Calculated properties

PBE0 predicts that La<sub>2</sub>NbO<sub>8</sub>Ta in C2 ((100) biaxial strain, ε = -1.6%) has a theoretical smallest direct gap of 6.285 eV.
r²SCAN0 predicts that Ge<sub>2</sub>O<sub>3</sub>Zn in P2<sub>1</sub>/m has a theoretical smallest direct gap of 2.451 eV.